With transition-state theory on rev-vdW-DF2//r2SCAN+rVV10 (no better than guessing on published processes), we obtain for the initial uptake of MoO2Cl2 with no inhibitor on Ru(0001), with a quarter layer of O in hcp hollows (2×2) versus amorphous HfO2 with 6.7 OH per nm² (precursor at 10 Pa) (remark: this method missed its lab check on sticking probabilities; first steps on ideal surfaces, not a film's selectivity; one patch of a glass that a learned potential made; the limits are for a further step that takes 1 s or no time; this approach missed its lab check on selectivity; uptake on O-covered Ru may be too high) a lower limit of log10 of the uptake rate on O-covered Ru over that on HfO2 (550 °C) of -1.6 and a upper limit of log10 of the uptake rate on O-covered Ru over that on HfO2 (550 °C) of 0.4.